Computed values

inward transport of atomic oxygen at the Mo3Si (110) facet terminated by silicon (O_ads → O_sub for the weakest-bound of 7 adatoms per cell (10.3 atoms nm⁻²), minimum-energy sites, subsurface site taken within the first 2.15 Å, coadsorbates staying on the surface) was studied in BEEF-vdW on rescaled rev-vdW-DF2 geometries (remark: not checked against measurements), where its overall barrier (without zero-point energy) equals 2.10 eV. The reaction Si-N + H2S → Si-SH + H-N of one molecule with one Si-N bond in Si2N2O (amorphous) (site-averaged over 3 representative bonds) was studied in r2SCAN on r2SCAN+rVV10 geometries (remark: the same calculation in r2SCAN+rVV10 missed its lab check on reaction energies; a learned potential made the glass; many such bonds gave no path; at some sites the attacked bond doesn't fully break), where its reaction energy (from the free gas and the empty glass, negative if favourable) equals 3.12 eV. Within r2SCAN+rVV10, the reaction SnCl2(g) + H* → SnHCl2* (insertion in a surface bond) at a surface Ge atom on hydrogen-passivated germanium (111) surface (lateral cell area of 1.25 nm²) (remark: not checked against measurements) is found to have an adsorption energy before reaction (negative if bound) of -0.54 eV and a reaction energy (from the separated reactants to the product) of -0.67 eV. Within hybrid DFT (HSE06), Ge_{Zn} in zinc telluride (F-43m) (spin-polarized, total moment 1 μB at charge state +1 and 0 μB at charge state 0) (remark: such energies were too low in their lab check) is found to have a vertical emission energy if radiative (electron capture at charge +1) of 1.13 eV, a vertical photoionization energy (electron release from charge 0) of 1.65 eV, a vertical emission energy if radiative (hole capture at charge 0) of 0.60 eV and a vertical photoionization energy (hole release from charge +1) of 1.11 eV. the elementary step Mo(cyclo[CCHCHCHCH])(CO)2(NO)(ads) → Mo(CO)2(NO)(ads) + cyclo[CCHCHCHCH](ads) on the Mo(321) surface was studied in harmonic transition-state theory on optB88-vdW//rev-vdW-DF2 (remark: the same calculation in rev-vdW-DF2 missed its lab check on barriers; an adsorbate's ring lies on the surface, and has nearly left its metal), where its log10 of the forward rate constant in s⁻¹ (200 °C) equals 0.1, its log10 of the forward rate constant in s⁻¹ (300 °C) equals 2.4 and its log10 of the forward rate constant in s⁻¹ (400 °C) equals 4.0. Phosphorus diffusing interstitially in tungsten disilicide (I4/mmm) (path involves Si kick-out, forming P_Si) was studied in r2SCAN+rVV10 on rescaled r2SCAN geometries (remark: not checked against measurements; reaching this path from the most stable site may cost more), where its migration barrier for diffusion along [001] (without zero-point energy) equals 1.24 eV and its migration barrier for diffusion along [001] (with zero-point energy from r2SCAN) equals 1.22 eV. Within r2SCAN molecular dynamics, the recoil ejection of Hf from the surface of a-HfO2 with each replaced O exchanged for 2 Br, 0.8 per nm², starting from the bare surface (kick along the outward normal to the Hf atom, which has 5 Hf-O and 1 Hf-Br bonds to the surface and lies 1.65 Å below the highest atom, 1.19 nm² cell at 0 K, one trajectory after a recoil of 19.2 eV, the departing fragment being the kicked atoms with any ligands that hung on them, less any that have broken away) (remark: a learned potential made the glass) is found to have a rise of the departing fragment (at 109.49 fs) of 3.50 Å, a rise of the departing fragment (at 145.04 fs) of 4.00 Å, a rise of the departing fragment (at 184.38 fs) of 4.53 Å, a rise of the departing fragment (at 212.8 fs) of 5.00 Å, a rise of the departing fragment (at 244.82 fs) of 5.50 Å and a rise of the departing fragment (at 286.74 fs) of 6.02 Å. Within r2SCAN+rVV10, a Cl atom (in Cl3HMoO2; bonded to Mo) of the adsorbed product of the step O-MoCl4* + H2O2 → O-MoCl3(OOH)* + HCl (earlier: MoCl5 binds at O-H and loses Cl as HCl) on SiO2(101) (α-cristobalite, single SiOH: 4.9 nm⁻²) (adsorbate coverage of 0.61 per nm²) (remark: the product may have lower forms) is found to have a bond length Cl-Mo of 2.26 Å and a height above the adsorbate-free surface's top heavy atom of 2.7 Å.